DFT results

| compound | system | functional | remark | result |
|---|---|---|---|---|
| H_O (one H on an O site) in amorphous In-Sn-Zn oxide with In:Sn:Zn = 3:1:2 | per-site values, averaged | r²SCAN | a learned potential made the glass; not checked against measurements; in r2SCAN it would probably ionise first at some sites | easiest single-hop barrier for conversion of metal-bound hydrogen to hydroxyl, charge state +1 1.09 eV; easiest single-hop barrier for hydrogen migration among the metal cations, charge state +1 1.45 eV |
| H2 as a molecular interstitial in a low-density model of amorphous InGaZnO4 at 5.24 g/cm³ | averaged over sites lining the voids | r²SCAN | a learned potential made the glass; not checked against measurements | lowest single-step barrier for H2 → M–H + OH (q = 0) 0.49 eV; lowest single-hop migration barrier of H2 in charge state 0 0.90 eV |
| V_O filled by two H in amorphous In-Ga-Zn-O, In:Ga:Zn = 1:3:6 | per-site values, averaged | HSE06 (relaxed in HSE06) | a learned potential made the glass; not checked against measurements; a larger cell would probably lower r2SCAN's barrier at some sites | lowest energy barrier for two metal-bonded hydrogen atoms to combine into H2 in a single hop (charge state 0) 1.35 eV |
| V_O+2H complex in a-InGaO (In:Ga = 1:2) | per-site values, averaged | HISS | a learned potential made the glass; not checked against measurements | easiest single-hop barrier for hydrogen migration among the metal cations, charge state 0 1.09 eV |
| amorphous gallium zinc oxide (Ga:Zn = 5:1 in atomic ratio) with interstitial hydrogen | per-site values, averaged | r²SCAN | a learned potential made the glass; not checked against measurements | lowest single-hop oxygen-to-oxygen proton migration barrier, charge +1 0.67 eV; easiest single-hop barrier for hydrogen migration among the metal cations, charge state -1 0.80 eV; easiest single-hop barrier for conversion of metal-bound hydrogen to hydroxyl, charge state -1 1.25 eV |
| single H trapped at an O vacancy in amorphous In–Ga–O with an In:Ga cation ratio of 1:5 | per-site values, averaged | HSE06 (relaxed in HSE06) | a learned potential made the glass; not checked against measurements | easiest single-hop barrier for hydrogen migration among the metal cations, charge state +1 1.47 eV; easiest single-hop barrier for conversion of metal-bound hydrogen to hydroxyl, charge state +1 1.34 eV |
| V_O+2H complex in a-InZnO (In:Zn = 1:3) | per-site values, averaged | HISS | a learned potential made the glass; not checked against measurements | easiest single-hop barrier for hydrogen migration among the metal cations, charge state 0 0.60 eV |
| V_O filled by two H in amorphous In-Ga-Zn-O, In:Ga:Zn = 3:2:1 | per-site values, averaged | HISS | a learned potential made the glass; not checked against measurements; in r2SCAN it would probably ionise first at some sites; a larger cell would probably lower r2SCAN's barrier at some sites | lowest energy barrier for two metal-bonded hydrogen atoms to combine into H2 in a single hop (charge state 0) 1.50 eV |
| single H trapped at an O vacancy in amorphous Ga–Zn–O with an Ga:Zn cation ratio of 2:1 | 4-site average, local environment 2 Ga + 2 Zn | HSE | a learned potential made the glass; not checked against measurements | easiest single-hop barrier for conversion of metal-bound hydrogen to hydroxyl, charge state +1 1.27 eV; easiest single-hop barrier for hydrogen migration among the metal cations, charge state +1 2.25 eV |
| molecular H2 at an interstitial site in a-In-Ga-O (In:Ga atomic ratio 2:1) | averaged over sites lining the voids | HISS | a learned potential made the glass; not checked against measurements | lowest single-step barrier for H2 → M–H + OH (q = 0) 0.83 eV; lowest single-hop migration barrier of H2 in charge state 0 1.17 eV |
| V_O+2H complex in a-InGaO (In:Ga = 3:1) | per-site values, averaged | HSE | a learned potential made the glass; not checked against measurements; in r2SCAN it would probably ionise first at some sites; a larger cell would probably lower r2SCAN's barrier at most sites | lowest single-hop energy barrier to rearrangement of two cation-bound H into one cation-bound H and an OH group at net charge 0 1.17 eV |
| V_O in amorphous In-Ga-Zn-O (In:Ga:Zn = 2:1:2 at. ratio) | avg. of 3 O sites, NN = 1 In + 1 Ga + 1 Zn | HSE | a learned potential made the glass; not checked against measurements | smallest single-jump barrier for the vacancy to move, charge +2 0.95 eV |
| single H trapped at an O vacancy in amorphous In–Zn–O with an In:Zn cation ratio of 1:5 | per-site values, averaged | HSE06 (relaxed in HSE06) | a learned potential made the glass; not checked against measurements; in r2SCAN it would probably ionise first at some sites | easiest single-hop barrier for conversion of metal-bound hydrogen to hydroxyl, charge state +1 1.33 eV |
| H_O (one H on an O site) in amorphous In-Ga-Zn oxide with In:Ga:Zn = 5:1:3 | per-site values, averaged | HISS | a learned potential made the glass; not checked against measurements; in r2SCAN it would probably ionise first at some sites | easiest single-hop barrier for hydrogen migration among the metal cations, charge state +1 1.88 eV; easiest single-hop barrier for conversion of metal-bound hydrogen to hydroxyl, charge state +1 1.56 eV |
| interstitial H in amorphous In-Ga-Zn oxide (In:Ga:Zn = 1:3:2) | mean over 5 sites with 1 Ga + 1 Zn around the hydroxyl's O | HSE | a learned potential made the glass; not checked against measurements | lowest single-hop oxygen-to-oxygen proton migration barrier, charge +1 0.60 eV |
| interstitial H in amorphous In-Ga-Zn oxide (In:Ga:Zn = 2:1:1) | mean over 4 sites with 1 In around the site | HSE | a learned potential made the glass; not checked against measurements; in r2SCAN it would probably ionise first at some sites | easiest single-hop barrier for hydrogen migration among the metal cations, charge state -1 0.68 eV |